Computed values

Task: estimate the r2SCAN+U result for rhombohedral KLi₆WO₆ (R3̄m).
Answer: local magnetic moment on W 0.48 Bohr magnetons

Q: What does r²SCAN give for trigonal RbAgCrO₄ (P31c)?
A: The nearest-neighbour bond length d(Cr–O) is 1.64 Å, the nearest-neighbour bond length d(Ag–O) is 2.24 Å and the nearest-neighbour bond length d(Rb–O) is 2.95 Å.

Q: What does r2SCAN+rVV10 give for rhombohedral AuSb₂Te (R3̄m)?
A: The E_form is -0.03 eV per atom.

Q: What does r²SCAN give for orthorhombic Ac₂Ti₂O₇ (Cmc2₁)?
A: The average net Bader charge per Ac atom is 2.32 e, the average net Bader charge per Ti atom is 2.30 e and the average net Bader charge per O atom is -1.32 e.